DFT results

Crystal; Symmetry; Theory; Result
VTaN; P3m1; DFT (PBEsol); "C13 176.9 GPa; C33 457.8 GPa; C44 115.8 GPa; isotropic Poisson ratio (VRH) 0.277; isotropic aggregate V_P 6.266 km/s; transverse wave speed c_T in a polycrystalline solid 3.481 km/s"
Mn₃Nb₂Si; P6₃/mmc; DFT (r2SCAN); "C13 78.72 GPa; C33 371.9 GPa; C44 92.93 GPa; maximum local spin moment 1.798 μ_B; isotropic Poisson ratio (VRH) 0.223; isotropic aggregate V_P 6.439 km/s"